DFT results

ZrO2 (space group Pca21), +3% uniaxial strain along [010] by DFT-PBE -> longest distance from Zr to its first shell of neighbours 2.311 Å, mean transverse strain -0.806 %
ZrGeO4 (space group Pmn21), +3% biaxial strain in the (100) plane by DFT-r2SCAN -> longest distance from Zr to its first shell of neighbours 2.207 Å, strain normal to the (100) plane -1.952 %
niobium zirconium oxide Nb3ZrO8 (space group Cmmm), +3.6% equibiaxial strain in (010) by DFT-r2SCAN -> longest distance from Zr to its first shell of neighbours 2.242 Å, strain normal to the (010) plane -2.292 %
zirconium titanium nitride ZrTi7N8 (space group C2/m), +1% equibiaxial strain in (001) by DFT-PBEsol -> longest distance from Zr to its first shell of neighbours 2.196 Å, strain normal to the (001) plane -0.697 %
hafnium zirconium chloride HfZrCl8 (space group P2), +1.5% equibiaxial strain in (001) by PBE+D3(BJ) -> longest distance from Zr to its first shell of neighbours 2.682 Å, strain normal to the (001) plane -0.552 %
Hf2ZrTiN4 (space group P2/m), +2% biaxial strain in the (100) plane by DFT-PBEsol -> longest distance from Zr to its first shell of neighbours 2.270 Å, strain normal to the (100) plane -1.570 %
ZrTiSn2 (space group Pmn21), -1.5% biaxial strain in the (010) plane by DFT-r2SCAN -> longest distance from Zr to its first shell of neighbours 3.260 Å, strain normal to the (010) plane 2.045 %
zirconium niobium titanium silicide Zr3NbTi4Si8 (space group Pmm2), -0.8% equibiaxial strain in (001) by DFT-PBE -> longest distance from Zr to its first shell of neighbours 3.098 Å, strain normal to the (001) plane 1.071 %
GeHf2Si3Zr2 (space group Pm), -2.4% equibiaxial strain in (001) by DFT-PBEsol -> longest distance from Zr to its first shell of neighbours 2.984 Å, strain normal to the (001) plane 2.338 %
hafnium zirconium oxide HfZr3O8 (space group Amm2) by DFT-PBEsol -> longest distance from Zr to its first shell of neighbours 2.078 Å
zirconium titanium silicide ZrTiSi2 (space group Pmn21), +0.8% equibiaxial strain in (010) by DFT-PBE -> longest distance from Zr to its first shell of neighbours 2.946 Å, strain normal to the (010) plane -0.639 %
C3Hf2N3Zr4 (space group C2/m), -2.4% equibiaxial strain in (100) by DFT-PBE -> longest distance from Zr to its first shell of neighbours 2.351 Å, strain normal to the (100) plane 1.423 %
zirconium nickel silicide ZrNiSi2 (space group Pmc21), +1% equibiaxial strain in (100) by DFT-r2SCAN -> longest distance from Zr to its first shell of neighbours 3.120 Å, strain normal to the (100) plane -1.049 %
GeO8Si2Zr (space group C2), -4.5% equibiaxial strain in (100) by DFT-PBEsol -> longest distance from Zr to its first shell of neighbours 1.951 Å, strain normal to the (100) plane -0.368 %
zirconium tungsten molybdenum nitride ZrW2MoN4 (space group P2/m), +0.8% [100] uniaxial strain by DFT-PBEsol -> longest distance from Zr to its first shell of neighbours 2.257 Å, mean transverse strain -0.221 %
hafnium zirconium oxide Hf3ZrO8 (space group Amm2), -1.6% [100] uniaxial strain by DFT-PBEsol -> longest distance from Zr to its first shell of neighbours 2.083 Å, mean transverse strain 0.566 %
hafnium zirconium nitride HfZrN2 (space group C2/m), -2.4% [010] uniaxial strain by DFT-PBE -> longest distance from Zr to its first shell of neighbours 2.313 Å, mean transverse strain 0.671 %
nickel hafnium zirconium silicide Ni4HfZrSi4 (space group Cmmm), +0.5% [010] uniaxial strain by DFT-PBEsol -> longest distance from Zr to its first shell of neighbours 3.049 Å, mean transverse strain -0.191 %
zirconium titanate (space group P21), -3% [010] uniaxial strain by DFT (LDA) -> longest distance from Zr to its first shell of neighbours 2.215 Å, mean transverse strain 1.455 %
CN3Zr4 (space group Cmmm), -1% [001] uniaxial strain by DFT-PBE -> longest distance from Zr to its first shell of neighbours 2.336 Å, mean transverse strain 0.247 %
Cu-Zr compound CuZr (space group Cmcm) by DFT-PBEsol -> longest distance from Zr to its first shell of neighbours 3.297 Å
zirconium titanium nitride Zr3TiN4 (space group Pmmm) by DFT-PBE -> longest distance from Zr to its first shell of neighbours 2.308 Å
zirconium tungsten molybdenum sulfide Zr2WMoS8 (space group Pm), +1% equibiaxial strain in (001) by PBE+D3(BJ) -> longest distance from Zr to its first shell of neighbours 2.611 Å, strain normal to the (001) plane -0.503 %
Ba3ZrTi2O9 (space group Amm2), -3% uniaxial strain along [100] by DFT-PBE -> longest distance from Zr to its first shell of neighbours 2.293 Å, mean transverse strain 1.535 %